DFT results

Compound, Space group, System, Functional, Result
cubic Ba2HfTiO6, Fm-3m, (100) slab, r2SCAN meta-GGA, ionization energy 4.02 eV
monoclinic Sr2Hf3O8, C2/m, interstitial Cu atom, "the study of a defect (r²SCAN, against HSE06's band edges)", "defect's formation energy in mid-gap, under the growth that favours it 1.51 eV; mid-gap cost of interstitial Cu from its element 1.51 eV"
monoclinic Ga(NH3)3F3, P21/c, -, r²SCAN+rVV10, volume 7.6 Å³/atom
orthorhombic TcFe8, Fmmm, (001) slab, r2SCAN meta-GGA, surface energy 2.53 J/m2
rhombohedral Zn2In2O5, R3m, -, HSE06 hybrid DFT, calculated least direct gap 2.47 eV; density 6.29 g/cm³; energy above competing phases 86 meV/atom
triclinic BiIn17Mo3O36, P1, -, HSE06 hybrid DFT, calculated band gap with spin-orbit coupling 2.68 eV; density 7.07 g/cm³; energy above competing phases 50 meV/atom
tetragonal HgBeTe2, I-42d, -, r2SCAN meta-GGA, density 6.85 g/cm³; energy above competing phases 19 meV/atom; cohesive energy 2.51 eV/atom
tetragonal Ag2CdSiO4, I-4, -, HSE06 hybrid DFT, net magnetic moment 0.00 μB/atom
orthorhombic Zr2TiRh3, Immm, -, r2SCAN meta-GGA, density 8.79 g/cm³; energy above competing phases -5 meV/atom; cohesive energy 6.28 eV/atom; states at Fermi level 0.39 per eV per atom
rhombohedral Fe4Co3Si3, R3m, -, r2SCAN meta-GGA, formation energy -0.34 eV/atom
orthorhombic Ac4GeTe3, Cmmm, (201) slab, DFT-LDA, work function 2.99 eV
Hf2AuN, P63/mmc, interstitial P, r2SCAN meta-GGA, binding energy of one added P atom 0.89 eV; volume that one added P atom takes up 8.0 Å³; change of the cell's net moment with one P atom added 0.00 μB
monoclinic La2MgPdO6, P21/c, -, r²SCAN+rVV10, shear modulus 78 GPa; Young's modulus 200 GPa
TaMoC, C2/m, temperature: 1600, PET-MAD, "difference between the largest and the smallest expansion along the cell's axes, from 300 K to 1600 K, in dynamics under a universal potential 2.6 10⁻⁶/K"
S2I2O11, P21/c, -, G0W0 from r²SCAN, "calculated excess of the least direct gap over the band gap by G0W0, before the exciton 0.02 eV"
tetragonal Bi2O2Se, I4/mmm, -, vdW-DF-cx, density 9.56 g/cm³; energy above competing phases -74 meV/atom